Relaxed structures from a DFT study of Co on In's site in In2O3 (Ia-3)

They can include metastable forms and reference structures, such as a clean host or a free molecule. Learned potentials proposed many of the starting structures, and made any amorphous part.

A periodic cell (CoIn63O96, charge -1, net moment 3 μB), relaxed in HSE06:
160
Lattice="0 -10.157 -10.157 0 -10.157 10.157 -10.157 0 10.157" pbc="T T T"
In -2.191 -10.16 -7.626
In -0.001 -7.619 -7.277
O -0.969 -11.578 -6.424
O -1.419 -8.811 -6.05
In -2.542 -12.347 -5.079
In -0.001 -10.156 -5.081
O -1.42 -13.891 -4.111
O -3.65 -8.817 -4.107
O -4.104 -11.581 -3.735
O -1.341 -11.125 -3.658
O -0.97 -6.501 -3.733
In -0.002 -12.698 -2.888
In -2.192 -15.241 -2.536
In -2.885 -10.157 -2.539
In -2.192 -5.073 -2.542
In -5.105 -12.672 -2.19
In -0.002 -7.616 -2.191
O -3.736 -14.26 -1.424
O -6.433 -11.12 -1.431
O -1.341 -9.188 -1.42
O -0.97 -13.813 -1.345
O -4.104 -8.733 -1.344
O -0.97 -3.659 -1.348
O -1.413 -16.583 -0.974
O -3.65 -11.497 -0.972
O -1.42 -6.423 -0.968
In -2.541 -13.039 -0.005
In -7.63 -12.322 -0.04
In -5.104 -10.158 -0.023
In -0.001 -10.158 0.003
In -2.542 -7.967 0.001
In -5.081 -5.083 0
In -2.533 -2.882 -0.002
O -3.658 -16.581 0.968
O -1.419 -11.502 0.972
O -6.497 -8.811 0.98
O -3.656 -6.423 0.972
O -1.417 -1.342 0.964
O -0.968 -18.897 1.343
O -4.106 -13.816 1.345
O -6.05 -11.578 1.347
O -0.969 -8.735 1.346
O -4.108 -3.658 1.344
O -1.345 -14.266 1.418
O -8.813 -11.123 1.432
O -3.736 -9.192 1.417
O -6.425 -6.053 1.418
O -1.343 -4.107 1.422
In -0.001 -12.695 2.199
In -5.078 -7.622 2.192
In -2.884 -15.235 2.539
In -7.271 -10.161 2.537
In -2.191 -10.154 2.547
In -2.883 -5.078 2.539
In -5.079 -12.694 2.881
In -5.078 -2.535 2.887
O -4.106 -16.655 3.733
O -1.345 -16.205 3.661
O -6.421 -14.265 3.658
O -9.187 -13.814 3.734
O -0.968 -11.573 3.736
O -3.734 -11.128 3.661
O -8.81 -9.186 3.662
O -6.048 -8.738 3.738
O -4.108 -6.499 3.734
O -1.343 -6.049 3.657
O -6.425 -4.104 3.661
O -3.736 -0.964 3.662
O -3.658 -13.89 4.11
O -6.499 -11.502 4.113
O -1.417 -8.815 4.114
O -8.738 -6.425 4.109
O -3.656 -3.734 4.107
In -2.541 -17.431 5.083
In -5.079 -15.239 5.083
In -7.618 -13.043 5.077
In -2.53 -12.35 5.082
In -5.079 -10.159 5.079
In -7.619 -7.963 5.078
In -2.533 -7.275 5.08
In -10.155 -5.074 5.083
In -5.081 -5.074 5.078
In -7.628 -2.863 5.094
O -6.504 -16.571 6.048
O -8.736 -11.5 6.047
O -3.663 -8.811 6.047
O -6.497 -6.425 6.048
O -1.413 -13.888 6.052
O -6.049 -13.812 6.424
O -4.116 -11.577 6.424
O -9.189 -8.736 6.425
O -0.97 -6.498 6.426
O -6.047 -3.658 6.421
O -6.433 -19.35 6.51
O -3.736 -16.211 6.502
O -8.811 -14.261 6.498
O -1.361 -11.129 6.5
O -6.427 -9.188 6.5
O -3.734 -6.049 6.497
O -8.811 -4.122 6.502
In -5.105 -17.799 7.269
In -5.079 -7.617 7.271
In -7.271 -15.238 7.618
In -7.966 -10.157 7.618
In -2.886 -10.157 7.618
In -7.271 -5.076 7.618
In -10.126 -17.808 7.951
In -5.079 -12.697 7.965
O -8.811 -16.192 8.734
O -3.734 -14.265 8.738
O -6.427 -11.126 8.736
O -1.361 -9.184 8.736
O -8.811 -6.053 8.738
O -6.047 -16.656 8.815
O -9.189 -11.578 8.81
O -4.116 -8.736 8.811
O -6.049 -6.502 8.811
O -9.181 -1.414 8.819
O -8.739 -18.967 9.179
O -6.497 -13.888 9.188
O -3.663 -11.503 9.188
O -8.736 -8.814 9.189
O -6.504 -3.743 9.188
In -7.628 -17.45 10.141
In -10.155 -15.24 10.152
In -7.619 -12.351 10.158
In -5.079 -10.155 10.156
In -2.53 -7.964 10.154
In -7.618 -7.27 10.158
In -10.152 -5.071 10.155
In -5.079 -5.075 10.153
O -8.738 -13.889 11.126
O -6.499 -8.812 11.123
O -8.73 -3.73 11.124
O -9.187 -16.652 11.504
O -6.048 -11.576 11.498
O -9.187 -6.499 11.502
O -8.81 -11.128 11.573
O -3.734 -9.186 11.574
O -6.421 -6.048 11.577
In -10.148 -2.532 12.342
In -5.079 -7.62 12.354
In -7.961 -15.235 12.696
In -7.272 -10.153 12.699
In -7.964 -5.078 12.696
In -10.148 -7.625 13.051
O -8.813 -9.191 13.803
O -9.187 -13.819 13.888
O -6.05 -8.736 13.889
O -6.497 -11.503 14.256
O -8.731 -6.427 14.269
In -10.152 -5.086 15.237
In -10.129 -10.16 15.271
In -5.104 -10.156 15.259
In -7.63 -7.992 15.276
O -8.739 -11.504 16.214
O -9.181 -8.743 16.574
In -10.126 -12.663 17.442
Co -7.926 -10.156 17.775
In -10.129 -10.154 20.279

A periodic cell (CoIn63O96, net moment 4 μB), relaxed in HSE06:
160
Lattice="0 -10.157 -10.157 0 -10.157 10.157 -10.157 0 10.157" pbc="T T T"
In -2.161 -10.175 -7.647
O -0.961 -11.58 -6.44
O -1.417 -8.815 -6.065
In -2.538 -12.352 -5.086
In -0.001 -10.157 -5.079
In 0 -5.079 -5.078
O -1.421 -13.894 -4.109
O -3.658 -8.814 -4.111
O -4.109 -11.578 -3.734
O -1.347 -11.13 -3.666
O -0.971 -6.5 -3.736
In -0.001 -12.7 -2.885
In -2.192 -15.249 -2.538
In -2.887 -10.159 -2.541
In -2.196 -5.078 -2.542
In -0.008 -17.808 -2.158
In -5.085 -12.698 -2.195
In 0 -7.616 -2.193
O -3.733 -14.27 -1.42
O -6.438 -11.122 -1.428
O -1.345 -9.19 -1.423
O -0.97 -13.832 -1.346
O -4.109 -8.741 -1.346
O -0.966 -3.665 -1.348
O -1.42 -16.616 -0.965
O -3.668 -11.505 -0.969
O -1.418 -6.424 -0.97
In 0.001 -15.242 0.001
In -2.541 -13.045 -0.001
In -7.654 -12.317 -0.033
In -5.085 -10.159 -0.002
In 0 -10.157 0
In -2.54 -7.964 -0.002
In -5.078 -5.078 0
In -0.001 -5.072 -0.001
In -2.521 -2.865 -0.007
Co 0 0 0
O -1.36 -1.301 0.898
O -3.648 -16.587 0.973
O -1.421 -11.503 0.967
O -6.49 -8.809 0.966
O -3.655 -6.422 0.971
O -0.9 -18.961 1.312
O -4.115 -13.81 1.343
O -6.095 -11.576 1.34
O -8.888 -11.014 1.314
O -0.967 -8.734 1.344
O -4.101 -3.651 1.341
O -1.347 -14.267 1.416
O -3.734 -9.191 1.417
O -6.426 -6.052 1.419
O -1.342 -4.088 1.418
In 0 -12.697 2.193
In -5.077 -7.615 2.195
In -2.886 -15.235 2.54
In -2.194 -10.157 2.538
In -7.298 -10.144 2.514
In -2.88 -5.072 2.536
In -5.093 -12.691 2.878
In -10.151 -7.636 2.867
In -5.075 -2.538 2.884
O -4.109 -16.654 3.736
O -1.341 -16.212 3.651
O -6.424 -14.263 3.659
O -9.189 -13.802 3.721
O -0.972 -11.577 3.732
O -3.741 -11.128 3.653
O -8.808 -9.195 3.665
O -6.051 -8.737 3.731
O -4.103 -6.499 3.734
O -1.343 -6.046 3.659
O -6.423 -4.105 3.659
O -3.722 -0.971 3.65
O -3.662 -13.889 4.104
O -6.513 -11.493 4.096
O -1.417 -8.812 4.105
O -8.737 -6.429 4.107
O -3.657 -3.736 4.108
In -2.536 -17.433 5.072
In -5.079 -15.233 5.08
In -7.621 -13.038 5.075
In -2.544 -12.351 5.077
In -5.079 -10.157 5.079
In -7.613 -7.963 5.08
In -2.536 -7.276 5.082
In -5.078 -5.081 5.077
In 0 -5.078 5.079
In -7.621 -2.881 5.085
In -5.078 0 5.078
O -6.5 -16.578 6.049
O -1.42 -13.885 6.05
O -8.74 -11.502 6.052
O -3.644 -8.821 6.061
O -6.495 -6.425 6.053
O -6.054 -13.815 6.423
O -4.106 -11.577 6.426
O -9.185 -8.737 6.425
O -0.968 -6.512 6.437
O -6.048 -3.659 6.421
O -6.435 -19.343 6.507
O -3.734 -16.209 6.498
O -8.814 -14.268 6.498
O -1.349 -11.119 6.492
O -6.416 -9.186 6.504
O -3.733 -6.051 6.498
O -8.816 -4.102 6.506
In -5.082 -17.776 7.273
In -0.006 -12.678 7.289
In -5.064 -7.623 7.279
In -7.277 -15.242 7.621
In -7.963 -10.157 7.619
In -2.859 -10.17 7.643
In -7.271 -5.079 7.617
In -5.08 -12.698 7.962
O -8.815 -16.226 8.739
O -3.731 -14.262 8.738
O -6.423 -11.123 8.74
O -8.81 -6.047 8.741
O -6.056 -16.663 8.816
O -9.19 -11.58 8.813
O -1.269 -9.3 8.843
O -4.062 -8.738 8.817
O -6.042 -6.504 8.814
O -9.258 -1.353 8.845
O -6.502 -13.892 9.186
O -3.667 -11.505 9.191
O -8.736 -8.811 9.19
O -6.509 -3.727 9.184
O -8.797 -19.013 9.259
In -7.636 -17.449 10.164
In -7.617 -12.35 10.159
In -5.072 -10.155 10.159
In -2.503 -7.997 10.19
In -7.616 -7.269 10.158
In -5.079 -5.078 10.157
O -8.739 -13.89 11.126
O -6.489 -8.808 11.126
O -8.737 -3.698 11.122
O -9.191 -16.649 11.505
O -6.048 -11.573 11.503
O -9.187 -6.482 11.503
O -8.812 -11.124 11.579
O -3.719 -9.191 11.585
O -6.424 -6.044 11.577
In -10.149 -2.506 12.315
In -5.073 -7.616 12.352
In -7.961 -15.236 12.699
In -7.27 -10.155 12.698
In -7.965 -5.065 12.695
In -10.156 -7.614 13.042
O -8.81 -9.184 13.823
O -9.187 -13.814 13.893
O -6.048 -8.736 13.891
O -6.499 -11.5 14.268
O -8.736 -6.42 14.266
In -10.156 -10.157 15.236
In -7.619 -7.962 15.243
O -8.74 -11.499 16.222
O -9.196 -8.734 16.597
In -7.996 -10.139 17.804

A periodic cell (CoIn63O96, charge +1, net moment 1 μB), relaxed in HSE06:
160
Lattice="0 -10.157 -10.157 0 -10.157 10.157 -10.157 0 10.157" pbc="T T T"
In -2.193 -10.158 -7.611
In -0.001 -7.618 -7.273
O -0.966 -11.577 -6.423
O -1.428 -8.816 -6.035
In -2.535 -12.355 -5.068
In 0 -10.157 -5.078
O -1.418 -13.892 -4.105
O -3.672 -8.812 -4.039
O -4.116 -11.582 -3.68
O -0.973 -6.497 -3.735
O -1.361 -11.131 -3.641
In 0.001 -12.696 -2.884
In -2.2 -15.217 -2.534
In -2.93 -10.187 -2.503
In -2.194 -5.078 -2.539
In -0.009 -17.764 -2.196
In -0.01 -7.613 -2.198
In -5.108 -12.66 -2.148
O -3.733 -14.197 -1.407
O -1.399 -9.194 -1.424
O -0.985 -13.797 -1.333
O -6.322 -10.959 -1.252
O -0.956 -3.651 -1.341
O -4.277 -8.906 -1.244
O -1.427 -16.571 -0.97
O -1.437 -6.439 -0.974
O -3.827 -11.401 -0.802
In -5.084 -15.229 0.004
In 0 -15.235 0
In -2.564 -13.028 0.032
In -7.582 -12.305 0.03
In -10.15 -10.153 0.006
Co -5.078 -10.157 0
In -0.007 -10.161 -0.006
In -2.575 -8.009 -0.03
In -5.073 -5.085 -0.004
In 0 -5.078 0
In -2.532 -2.886 0.001
O -6.33 -8.912 0.802
O -3.664 -16.575 0.97
O -1.417 -11.512 0.952
O -3.654 -6.477 0.963
O -1.392 -1.349 0.97
O -5.88 -11.408 1.244
O -3.834 -9.355 1.252
O -1.039 -8.75 1.345
O -4.108 -3.687 1.349
O -0.97 -18.9 1.35
O -1.352 -14.265 1.426
O -4.126 -13.818 1.355
O -8.758 -11.12 1.424
O -6.423 -6.117 1.407
O -1.344 -4.113 1.42
In -5.049 -7.654 2.148
In -2.883 -15.244 2.55
In -2.208 -10.189 2.514
In -7.227 -10.127 2.503
In -2.881 -5.089 2.543
In -5.046 -12.671 2.871
In -0.018 -7.623 2.878
In -5.078 -2.546 2.886
O -6.411 -14.25 3.64
O -8.796 -9.183 3.641
O -4.109 -16.663 3.743
O -1.345 -16.214 3.663
O -9.184 -13.817 3.735
O -0.971 -11.583 3.726
O -3.723 -11.109 3.661
O -6.041 -8.732 3.68
O -4.105 -6.516 3.717
O -1.344 -6.051 3.66
O -6.419 -4.122 3.651
O -3.73 -0.97 3.686
O -6.485 -11.502 4.039
O -3.652 -13.883 4.108
O -1.438 -8.824 4.093
O -8.738 -6.422 4.105
O -3.659 -3.734 4.113
In -2.545 -17.436 5.097
In -10.155 -15.237 5.08
In -5.078 -15.235 5.078
In -0.002 -15.233 5.076
In -7.612 -13.035 5.06
In -2.528 -12.353 5.087
In -5.074 -10.151 5.072
In 0 -10.157 5.078
In -7.622 -7.959 5.068
In -2.539 -7.273 5.079
In -5.078 -5.078 5.078
In -7.618 -2.884 5.077
In -5.082 -0.006 5.085
O -6.505 -16.588 6.049
O -8.729 -11.498 6.035
O -3.664 -8.807 6.049
O -6.498 -6.423 6.044
O -1.415 -13.89 6.057
O -6.048 -13.808 6.414
O -4.109 -11.572 6.418
O -9.191 -8.737 6.423
O -0.978 -6.494 6.423
O -6.052 -3.641 6.439
O -6.433 -19.362 6.496
O -3.745 -16.221 6.517
O -8.812 -14.257 6.494
O -1.335 -11.127 6.506
O -6.427 -9.187 6.47
O -3.737 -6.035 6.506
O -8.813 -4.106 6.497
In -5.111 -17.8 7.286
In -5.079 -7.611 7.271
In -7.274 -15.226 7.607
In -7.964 -10.156 7.611
In -2.883 -10.154 7.619
In -7.276 -5.068 7.614
In -5.075 -12.695 7.961
O -8.805 -16.206 8.731
O -3.728 -14.265 8.743
O -6.424 -11.123 8.732
O -1.339 -9.187 8.742
O -8.812 -6.044 8.737
O -6.031 -16.653 8.802
O -9.187 -11.571 8.806
O -4.112 -8.732 8.812
O -6.049 -6.47 8.808
O -9.118 -1.407 8.812
O -8.74 -18.959 9.204
O -6.493 -13.896 9.187
O -3.654 -11.502 9.19
O -8.765 -8.808 9.186
O -6.503 -3.68 9.194
In -7.593 -17.443 10.125
In -7.616 -12.352 10.154
In -5.078 -10.157 10.157
In -2.54 -7.961 10.16
In -7.625 -7.271 10.156
O -8.73 -13.9 11.127
O -6.503 -8.812 11.124
O -8.719 -3.718 11.13
O -9.172 -16.674 11.49
O -6.045 -11.582 11.502
O -9.2 -6.506 11.498
O -8.817 -11.127 11.572
O -3.733 -9.191 11.582
O -6.429 -6.049 11.571
In -10.148 -12.707 12.353
In -5.082 -7.619 12.352
In -10.147 -2.544 12.355
In -7.957 -15.254 12.691
In -7.274 -10.16 12.695
In -7.963 -5.079 12.696
O -8.822 -9.187 13.808
O -9.179 -13.82 13.891
O -6.048 -8.742 13.896
O -6.493 -11.507 14.265
O -8.742 -6.423 14.257
In -7.628 -7.961 15.226
O -8.719 -11.49 16.221
O -9.186 -8.731 16.588
In -10.139 -12.691 17.436
In -7.949 -10.125 17.799

A periodic cell (CoIn63O96, net moment 4 μB), relaxed in HSE06:
160
Lattice="0 -10.157 -10.157 0 -10.157 10.157 -10.157 0 10.157" pbc="T T T"
In -2.195 -10.158 -7.612
In 0 -7.621 -7.275
O -0.965 -11.576 -6.42
O -1.427 -8.816 -6.039
In -2.536 -12.347 -5.062
In -5.079 -10.16 -5.06
In 0 -10.157 -5.079
O -1.416 -13.889 -4.107
O -3.661 -8.816 -4.041
O -4.108 -11.586 -3.695
O -0.975 -6.503 -3.732
O -1.356 -11.125 -3.635
In 0.001 -12.693 -2.883
In -2.2 -15.216 -2.533
In -2.932 -10.187 -2.48
In -2.201 -5.089 -2.531
In -5.132 -12.664 -2.163
In -0.015 -7.625 -2.191
O -3.738 -14.21 -1.416
O -6.447 -11.115 -1.422
O -1.383 -9.196 -1.41
O -0.984 -13.795 -1.334
O -0.973 -3.669 -1.344
O -4.236 -8.869 -1.236
O -1.424 -16.57 -0.97
O -1.433 -6.445 -0.964
O -3.813 -11.42 -0.833
In 0 -15.236 0
In -2.574 -13.012 0.019
In -7.595 -12.311 -0.017
Co -5.078 -10.157 0
In -2.561 -8.004 0.017
In -5.074 -5.079 0.005
In 0 -5.079 0
In -2.535 -2.884 0.001
O -6.343 -8.894 0.833
O -3.661 -16.579 0.968
O -1.416 -11.506 0.958
O -3.644 -6.415 0.958
O -1.41 -1.344 0.977
O -5.92 -11.445 1.235
O -0.976 -18.896 1.347
O -4.121 -13.824 1.349
O -0.943 -8.743 1.345
O -4.107 -3.658 1.35
O -1.354 -14.264 1.42
O -8.773 -11.118 1.409
O -3.71 -9.199 1.421
O -6.419 -6.104 1.416
O -1.338 -4.103 1.421
In 0 -12.705 2.193
In -5.024 -7.651 2.162
In -2.884 -15.241 2.545
In -2.192 -10.153 2.534
In -7.224 -10.127 2.479
In -2.878 -5.076 2.542
In -5.06 -12.665 2.848
In -5.076 -2.539 2.892
O -6.411 -14.249 3.64
O -8.8 -9.189 3.634
O -6.422 -4.117 3.648
O -4.107 -16.664 3.742
O -1.347 -16.215 3.661
O -9.181 -13.812 3.731
O -0.97 -11.577 3.727
O -3.726 -11.127 3.666
O -6.048 -8.729 3.694
O -4.099 -6.499 3.73
O -1.336 -6.043 3.658
O -3.731 -0.963 3.683
O -6.495 -11.499 4.04
O -3.658 -13.89 4.102
O -1.413 -8.808 4.112
O -8.74 -6.425 4.106
O -3.657 -3.727 4.115
In -2.547 -17.439 5.097
In -10.151 -15.233 5.079
In -5.078 -15.236 5.078
In -0.006 -15.239 5.077
In -7.609 -13.033 5.059
In -2.541 -12.354 5.078
In -5.078 -10.154 5.059
In 0 -10.157 5.078
In -7.62 -7.968 5.061
In -2.534 -7.266 5.079
In -5.078 -5.079 5.078
In -7.623 -2.892 5.077
O -8.729 -11.499 6.038
O -3.664 -8.807 6.04
O -6.499 -6.43 6.041
O -6.498 -16.581 6.054
O -1.427 -13.896 6.052
O -6.049 -13.807 6.414
O -4.118 -11.571 6.419
O -9.191 -8.738 6.42
O -0.971 -6.49 6.426
O -6.057 -3.659 6.426
O -6.43 -19.344 6.491
O -3.745 -16.222 6.517
O -8.809 -14.256 6.495
O -1.351 -11.128 6.495
O -6.426 -9.194 6.473
O -3.735 -6.04 6.508
O -8.82 -4.114 6.498
In -5.096 -17.807 7.308
In -0.006 -12.699 7.272
In -5.081 -7.618 7.264
In -7.272 -15.231 7.611
In -7.961 -10.157 7.611
In -2.887 -10.153 7.612
In -7.278 -5.082 7.614
In -10.156 -17.767 7.963
In -5.076 -12.694 7.961
O -8.803 -16.207 8.736
O -3.735 -14.261 8.739
O -6.422 -11.125 8.735
O -1.349 -9.178 8.734
O -8.818 -6.054 8.735
O -6.035 -16.648 8.807
O -9.18 -11.575 8.81
O -4.113 -8.736 8.808
O -6.049 -6.499 8.807
O -9.213 -1.414 8.811
O -8.74 -18.966 9.198
O -6.495 -13.892 9.189
O -3.653 -11.499 9.187
O -8.746 -8.814 9.179
O -6.513 -3.743 9.198
In -7.583 -17.459 10.137
In -7.615 -12.354 10.159
In -10.152 -10.16 10.159
In -5.078 -10.157 10.157
In -0.005 -10.154 10.155
In -2.541 -7.961 10.154
In -7.622 -7.274 10.155
In -5.082 -5.079 10.151
O -8.732 -13.902 11.126
O -6.504 -8.815 11.126
O -8.724 -3.713 11.121
O -9.172 -16.676 11.49
O -6.043 -11.579 11.505
O -9.183 -6.489 11.5
O -8.808 -11.137 11.579
O -3.734 -9.19 11.578
O -6.421 -6.054 11.574
In -10.141 -2.532 12.347
In -5.08 -7.62 12.352
In -7.956 -15.255 12.689
In -7.269 -10.161 12.701
In -7.956 -5.069 12.688
In -10.15 -7.616 13.041
O -8.805 -9.187 13.818
O -9.186 -13.825 13.887
O -6.038 -8.744 13.894
O -6.493 -11.507 14.273
O -8.729 -6.418 14.261
In -7.616 -7.96 15.235
O -8.743 -11.507 16.201
O -9.186 -8.737 16.586
In -7.964 -10.161 17.779

A periodic cell (CoIn63O96, charge +1, net moment 3 μB), relaxed in HSE06:
160
Lattice="0 -10.157 -10.157 0 -10.157 10.157 -10.157 0 10.157" pbc="T T T"
In -2.165 -10.203 -7.636
O -0.954 -11.59 -6.428
O -1.406 -8.818 -6.095
In -2.545 -12.361 -5.071
In 0 -10.164 -5.072
In 0.001 -5.079 -5.079
O -1.42 -13.898 -4.102
O -3.651 -8.815 -4.12
O -4.112 -11.578 -3.728
O -1.347 -11.134 -3.662
O -0.968 -6.501 -3.745
In 0 -12.707 -2.879
In -2.197 -5.082 -2.55
In -2.19 -15.257 -2.537
In -2.89 -10.159 -2.542
In -5.082 -12.707 -2.199
In -0.001 -7.62 -2.198
O -3.73 -14.279 -1.418
O -6.46 -11.129 -1.436
O -1.347 -9.193 -1.424
O -4.117 -8.744 -1.353
O -0.96 -3.659 -1.352
O -0.975 -13.854 -1.342
O -1.392 -16.685 -0.972
O -3.689 -11.509 -0.962
O -1.42 -6.426 -0.982
In -7.662 -12.32 -0.068
In -2.545 -13.042 0.001
In -5.098 -10.154 -0.011
In 0.001 -10.157 -0.001
In -2.542 -7.967 -0.009
In -5.078 -5.079 -0.001
In -0.002 -5.079 -0.016
In -2.538 -2.888 -0.009
Co 0.001 0 -0.001
O -1.394 -1.354 0.94
O -3.638 -16.581 0.975
O -1.419 -11.504 0.967
O -6.487 -8.803 0.967
O -3.658 -6.43 0.968
O -8.992 -10.845 1.186
O -0.852 -19.022 1.285
O -4.131 -13.794 1.339
O -6.184 -11.567 1.342
O -0.968 -8.729 1.34
O -4.106 -3.661 1.346
O -1.353 -14.266 1.416
O -3.742 -9.202 1.409
O -6.426 -6.049 1.423
O -1.354 -4.133 1.406
In -5.068 -7.613 2.194
In -0.063 -2.557 2.17
In -2.887 -15.227 2.545
In -2.197 -10.156 2.532
In -7.279 -10.104 2.522
In -2.89 -5.088 2.542
In -5.11 -12.687 2.873
In -10.132 -7.64 2.873
In 0.001 -7.608 2.878
In -5.079 -2.545 2.891
O -1.336 -16.218 3.642
O -3.752 -11.128 3.642
O -4.109 -16.65 3.733
O -6.432 -14.254 3.657
O -9.197 -13.802 3.711
O -0.975 -11.575 3.737
O -8.802 -9.214 3.656
O -6.046 -8.726 3.737
O -4.102 -6.507 3.739
O -1.343 -6.048 3.666
O -6.424 -4.107 3.667
O -3.724 -0.981 3.659
O -3.67 -13.887 4.097
O -6.521 -11.482 4.089
O -1.418 -8.813 4.099
O -8.732 -6.438 4.109
O -3.656 -3.742 4.111
In -2.534 -17.436 5.062
In -5.08 -15.23 5.076
In -7.626 -13.032 5.073
In -2.55 -12.354 5.063
In -5.078 -10.157 5.078
In 0.001 -10.151 5.071
In -7.605 -7.961 5.093
In -2.53 -7.282 5.083
In -5.076 -5.085 5.079
In 0.001 -5.079 5.078
In -7.622 -2.879 5.094
In -5.078 0 5.078
O -6.5 -16.572 6.044
O -1.423 -13.877 6.046
O -8.737 -11.501 6.056
O -3.635 -8.832 6.066
O -6.486 -6.427 6.059
O -6.054 -13.808 6.416
O -4.109 -11.589 6.419
O -9.181 -8.739 6.418
O -0.959 -6.512 6.444
O -6.047 -3.664 6.423
O -6.432 -19.334 6.497
O -3.732 -16.208 6.488
O -8.813 -14.267 6.49
O -1.354 -11.1 6.5
O -6.404 -9.186 6.514
O -3.724 -6.061 6.499
O -8.82 -4.097 6.514
In -5.077 -17.77 7.265
In -0.024 -12.674 7.283
In -5.045 -7.628 7.283
In -7.265 -15.227 7.614
In -7.959 -10.159 7.624
In -2.876 -10.211 7.634
In -7.269 -5.088 7.611
In -10.093 -17.758 7.986
In -5.088 -12.702 7.962
O -8.801 -16.181 8.75
O -3.73 -14.266 8.733
O -6.414 -11.113 8.747
O -8.803 -6.048 8.74
O -6.049 -16.654 8.81
O -9.188 -11.586 8.815
O -3.972 -8.748 8.813
O -6.025 -6.52 8.817
O -9.304 -1.293 8.87
O -1.164 -9.47 8.969
O -8.762 -18.961 9.216
O -6.498 -13.885 9.188
O -3.669 -11.512 9.189
O -8.736 -8.81 9.189
O -6.517 -3.734 9.181
In -7.618 -17.426 10.165
In -10.154 -15.236 10.171
In -7.614 -12.348 10.164
In -5.058 -10.16 10.167
In -2.494 -7.994 10.223
In -7.611 -7.272 10.155
In -5.078 -5.079 10.156
O -8.736 -13.889 11.137
O -6.467 -8.805 11.117
O -8.764 -3.629 11.128
O -9.196 -16.656 11.508
O -6.039 -11.57 11.509
O -9.181 -6.46 11.498
O -8.809 -11.122 11.58
O -3.696 -9.185 11.592
O -6.426 -6.036 11.574
In -10.155 -12.694 12.354
In -5.073 -7.608 12.355
In -7.959 -15.233 12.706
In -7.266 -10.156 12.697
In -7.966 -5.057 12.693
O -8.808 -9.181 13.818
O -9.188 -13.813 13.9
O -6.044 -8.737 13.884
O -6.505 -11.5 14.275
O -8.736 -6.416 14.258
In -7.611 -7.954 15.226
O -8.75 -11.497 16.251
O -9.202 -8.724 16.584
In -7.99 -10.111 17.791
